| compound | symmetry | system | theory | remark | result |
|---|---|---|---|---|---|
| a-Si$_4$O$_5$N$_2$ | - | one NH3 molecule, passing through a ring of 6 Si, 1 N and 5 O at one periodic cell's bottleneck, centred 1.67 Å from the nearest atom of the undisturbed structure, closest contact 1.78 Å between H of the gas and O of the glass | r²SCAN+rVV10 | a learned potential made the glass | jump length across the barrier 7.4 Å; max. net displacement of a matrix atom in the diffusion jump 0.3 Å; E$_m$ of that single hop from its higher-energy site (coarser settings) 1.29 eV; single-jump E$_a$ from the more stable side (coarser settings) 1.66 eV |
| C-substituted InAs (F-43m, 3.12% C occupancy on the In site, 5.6×10²⁰ cm⁻³) | - | neutral dopants in a periodic supercell, lattice constants fixed at the undoped r2SCAN+rVV10 values, without SOC | TASK on r²SCAN geometries | not checked against measurements; its carriers are neither clearly free nor bound; the conduction band edge is ill-defined | shift of the lowest split CBM level upon doping -0.561 eV; spectral weight of the lowest level formed by splitting of the conduction band edge E$_c$ 61 %; energy shift on doping of the second-lowest component of the split conduction band minimum 0.640 eV; spectral weight of the second-lowest sublevel of the split CBM 32 % |
| LaF$_3$(0001) slab | - | reaction La(C2H5)2* + F* + C2H6(g) → La(C2H5)3* + HF(g) at a top La atom (originally bonded to 9 F), 1.33 nm² surface cell | RPBE//r²SCAN+rVV10 | not checked against measurements; a state may be metastable | reaction energy of the ligand's uptake 4.23 eV |
| ZnGaInO$_4$ | #10 | O self-interstitial, Ga/Zn row ordering, q = -2, point group C1 | r2SCAN | the defect has a further local mode, which wasn't calculated; may depend on the cell's size and k-points | length of the defect's O-Ga bond 1.869 Å; total spin magnetic moment 0 Bohr magnetons |
| hexagonal ReB$_2$ | - | - | LAK | not checked against measurements | areal ballistic conductance for transport normal to the (0001) plane 0.900 ×10¹⁵ S/m²; areal ballistic conductance for transport normal to the (10-10) plane 0.460 ×10¹⁵ S/m²; areal ballistic conductance for transport normal to the (11-20) plane 0.452 ×10¹⁵ S/m²; areal ballistic conductance for transport normal to the (10-11) plane 0.577 ×10¹⁵ S/m²; orientation-averaged ballistic conductance per unit area 0.679 ×10¹⁵ S/m² |
| the reaction CH3CH2OH* → CH3CHOH* + H* on Cu(111) | - | - | harmonic transition-state theory on RPBE//rev-vdW-DF2 | - | log10 of the backward rate constant in site⁻¹ s⁻¹ at 300 °C and unit coverages 11.2; reactive sticking coefficient at 300 °C (log10) -16.3 |
| amorphous InGaZnO_x (In/Ga/Zn molar ratio 4/2/3) | - | Zn atom (with a share of the trapped electrons; neighbours O at 1.96, 2.02 and 2.04 Å; nearest metal In at 2.63 Å; 2.3 Å from the defect) at interstitial H (charge -1; as a hydroxyl; nearest metals Zn at 2.3 Å, Zn at 2.3 Å, Zn at 2.5 Å, In at 2.7 Å and In at 3.1 Å) | HSE06 ΔSCF on r²SCAN geometries | not checked against measurements; a learned potential made the glass; it may ionize in a larger cell; metals trap two of the electrons, and in HSE06 such forms are almost never as stable as charge +1; without the cell's charged background, about 0.2 eV higher per unit of positive charge | Zn 2p XPS binding energy shift vs. the mean over Zn atoms in the defect-free film -0.03 eV |
| a-InZnO (In:Zn = 1:1) | - | O atom (bonded to 3 In and 1 Zn; 3.80 Å from the defect) at interstitial H (charge +1; as a hydroxyl; nearest metals In at 2.3 Å, Zn at 2.5 Å, In at 2.6 Å, In at 2.6 Å and In at 2.9 Å) | r2SCAN | not checked against measurements; a learned potential made the glass; without the cell's charged background, about 0.2 eV higher per unit of positive charge; with the core hole its sign may differ | initial-state chemical shift of the O 1s binding energy from its mean in the defect-free film -0.03 eV; change in the atom's initial-state O 1s binding energy on introducing the defect 0.01 eV |
| Al3V | I4/mmm | off-center Cl on V's site, D022 structure | r2SCAN | - | defect relaxation volume (256-site supercell) 13.5 Å3; separation between the defect atom and its nearest Al neighbour 2.40 Å; Cl defect-atom offset from the site center, Δr 0.89 Å |
| interstitial F in amorphous In-Zn oxide (In:Zn = 1:3) | - | charge -1, as a fluoride ion, with F bonded to In at 2.15 Å, Zn at 2.16 Å, Zn at 2.24 Å | r2SCAN | a learned potential made the glass | highest harmonic vibrational frequency of the defect atoms (host fixed) 378 1/cm; AIM charge q(F) of that atom -0.80 e |
| bixbyite In2O3 | Ia-3 | interstitial H next to interstitial O, charge +1, C1 symmetry, local vibrational mode: the 2nd highest of 4, a bend or wag of H across its bond to O | r2SCAN | - | fractional contribution of the defect's hydrogen atom to the kinetic energy of the mode 0.99; displacement angle θ relative to ⟨110⟩ (defect H) 5 deg |
| amorphous SiO$_2$ film surface with an areal OH density of 4.1/nm² | - | reaction O-H* + HfCp(OMe)3 → O-Hf(C5H5)(OMe)2* + MeOH (HfCp(OMe)3 = (cyclopentadienyl)trimethoxohafnium), 1.45 nm² supercell | HSE06-D3(BJ)//r²SCAN+rVV10 | r2SCAN+rVV10 missed its lab check on barriers; one patch of a glass that a learned potential made; the slab has a lower form | activation barrier relative to the adsorbed state 0.41 eV; apparent barrier (transition state vs. separated reactants) -1.17 eV |
| adsorbed W(CO)$_5$ on Si-terminated tetragonal WSi$_2$(112) | - | - | rev-vdW-DF2 | - | net charge of the adsorbed species by Bader analysis -2.02 e; ΔWF on adsorption, 1.66 nm² per adsorbate 0.56 eV; highest-frequency harmonic mode of the adsorbate 2012 1/cm |
| clean (0001) facet of Ru | - | reaction MoCl5 → MoCl4* + Cl* at a full inhibitor layer of acetylacetone (enol) (bound by Hacac → C5H7O2* + ½ H2; 2.5 per nm²), supercell area 1.57 nm², p$_{gas}$ = 10 Pa | transition-state theory on r²SCAN+rVV10 | not checked against measurements; from a constrained structure, not a true saddle; the adsorbed precursor is ionized, so this holds only at about one per cell; the inhibitors move aside, over an unknown barrier; the rate leaves out the wait in a deeper state, so may be far too fast; the top may be a constrained point on the way into the layer; with estimated vibrations | Arrhenius activation energy of the surface reaction starting from the adsorbed state at 400 °C 0.60 eV; log10 of the attempt frequency for reaction from the adsorbed state in s⁻¹ at 400 °C 12.4; log10[k(400 °C)/s⁻¹] for the adsorbed precursor state reacting 7.9 |
| Mo on Hf's site in free-standing monolayer 1T-HfSe2 | - | - | dielectric-dependent range-separated hybrid r²SCAN | - | lowest-energy charge state for a mid-gap Fermi level -1 e; highest accessible stable charge state q 0.00 e; lowest thermodynamically stable charge state -1 e |
| TiSi$_2$(001) (Strukturbericht C54, clean surface) | - | C atom (in C2H6Ga; bonded to 3 H and Ga, and to Ti of the surface; one of 2 alike) of reacted GaMe3 (split into C2H6Ga (on Si and Ti) and CH3 (on Si and Ti)), areal coverage of 0.64 per square nanometer | RPBE ΔSCF on r²SCAN+rVV10 geometries | not checked against measurements; the thin slab distorts; the surface is metastable, as it has a lower form; other products may be lower | shift in carbon 1s binding energy from that of carbon bonded to 3 H and Ga in trimethylgallium vapour, on adding the work function of the surface without the adsorbate -1.45 eV |
| bare (010) surface of NiSi (space group Pnma, b < a and b < c) | - | N atom (bonded to 2 H and N) of intact adsorbed N2H4, areal coverage of 0.89 per square nanometer | r²SCAN ΔSCF on r²SCAN+rVV10 geometries | not checked against measurements; the thin slab distorts; the surface is metastable, as it has a lower form; at best metastable, as a reacted form is lower | N 1s CLS (reference: N bonded to 2 H and N in N$_2$H$_4$ gas, adsorbate-free surface WF added) -1.15 eV; initial-state part of the N 1s XPS chemical shift relative to nitrogen with 2 H and one N as bonded neighbors in N$_2$H$_4$ vapor (work function of the surface before adsorption added) 1.99 eV; final-state part of ΔBE(N 1s) vs. N bonded to 2 H and N in N$_2$H$_4$(g) (work function Φ of the adsorbate-free surface added) -3.14 eV |
| gas-phase dissociative electron attachment e⁻ + B(O)Me → BO⁻ + CH3 | - | - | CCSD(T)//ωB97X-D3(BJ) | not checked against measurements | minimum energy thermochemically required for the reaction at 0 K 2.29 eV |
| polar Pca2₁ phase of ZrO$_2$ with 3.12 cat.% Ba and compensating vacancies on 1.56% of O sites | - | (001) film, in-plane biaxial strain +3%, a single quasi-random Zr$_{31}$BaO$_{63}$ configuration | LDA | not checked against measurements | ⟨ε^S⟩, static relative permittivity 28.9; low-frequency dielectric constant along the growth direction at constant strain 29.9; mean electronic dielectric constant 5.45; static k value along the long a-axis at fixed strain 24.0; constant-strain static dielectric constant, b-axis component 32.7; polar-axis (c) static dielectric constant, strain-clamped 29.9 |
| amorphous InGaZnO_x (In/Ga/Zn molar ratio 3/1/1) | - | O atom (neighbours Ga at 1.85 Å (which has 4 O), In at 2.15 Å (6 O), In at 2.18 Å (6 O); 3.21 Å from the defect) at an O vacancy (charge 0; the missing O was bonded to 2 In and 1 Ga; nearest metals Ga at 1.6 Å, In at 1.9 Å, In at 2.6 Å, In at 3.5 Å and In at 3.7 Å), spectral broadening 1 eV, measured ZnO peak used as the energy calibration standard | r²SCAN with half a core hole | not checked against measurements; a learned potential made the glass; it may ionize in a larger cell | σ$_{peak}$ (O K-edge absorption, 1st of 2 peaks) 1.23 Mb; σ$_{peak}$ (O K-edge, 2nd of 2 peaks) 0.76 Mb |
| gas-phase dissociative ionization e⁻ + Al(Me-amd) → Al⁺ + Me-amd + 2 e⁻ | - | Me-amd: N,N'-dimethylacetamidinato | r²SCAN-D4//ωB97X-D3(BJ) | not checked against measurements | minimum energy thermochemically required for the reaction at 0 K 10.33 eV |
| gas-phase ligand exchange between WO$_2$Cl$_2$ and Zn(C$_2$H$_5$)$_2$ to form WO$_2$(C$_2$H$_5$)Cl and Zn(C$_2$H$_5$)Cl | - | - | ωB97M-V//ωB97X-D3(BJ) | not checked against measurements | heat of reaction ΔH at 298 K -56.1 kJ/mol; Gibbs free energy of reaction at 100 °C and 1 bar -58.1 kJ/mol; Gibbs free energy of reaction at 200 °C and 1 bar -58.6 kJ/mol; Gibbs free energy of reaction at 300 °C and 1 bar -59.2 kJ/mol; Gibbs free energy of reaction at 400 °C and 1 bar -59.9 kJ/mol |
| TaSi$_2$ | #180 | randomly distributed Ta_Si substitutional defects, mean over directions with stationary atoms, defect-to-lattice-site ratio 3.2:100, or 5% of the silicon positions | r²SCAN + Kubo-Greenwood on PBEsol geometries | not checked against measurements | ρ$_{res}$ 112 μΩ cm; residual resistivity per unit defect concentration 35 μΩ cm per % of sites |
| zinc blende AlAs | - | interstitial Cu diffusion, path: the lowest for long-range travel, charge +1 | r2SCAN | not checked against measurements | migration energy E$_m$ at ΔV/V$_0$ = -1.5% (hydrostatic) 0.372 eV; migration energy E$_m$ at ΔV/V$_0$ = +1.5% (hydrostatic) 0.382 eV; lowest migration barrier over all orientations under -2% biaxial strain in the (001) plane 0.355 eV; lowest migration barrier over all orientations under +2% biaxial strain in the (001) plane 0.365 eV; E$_m$ under [110] uniaxial stress at -1% strain (most favourable orientation) 0.372 eV; E$_m$ under [110] uniaxial stress at +1% strain (most favourable orientation) 0.377 eV |